Simulation summary

At the ωB97M-V/SMD//B3LYP-D4 with no outer waters level, aqueous [Ni(C6H5O2)(H2O)4]⁺ (octahedral, triplet, ligand bound by 1 phenolic O and 1 phenolic OH, protonated at coordinated phenolic O; ligand, in any protonation state: catecholate) shows a Wiberg bond order from Ni to the ligand's phenolic O of 0.24, a Wiberg bond order from Ni to the ligand's phenolic OH of 0.14, a lowest Wiberg index between nickel and an aqua ligand of 0.15 and a Ni–H₂O Wiberg bond order (highest value) of 0.16.
At the ωB97M-V/SMD//B3LYP-D4 with no outer waters level, [Ni(C<sub>6</sub>H<sub>5</sub>O)(H<sub>2</sub>O)<sub>5</sub>]⁺ dissolved in water (octahedral, triplet, ligand bound by 1 phenolic O; ligand, in any protonation state: phenolate) shows a Wiberg bond order from Ni to the ligand's phenolic O of 0.23, a lowest Wiberg index between nickel and an aqua ligand of 0.15 and a Ni–H₂O Wiberg bond order (highest value) of 0.16.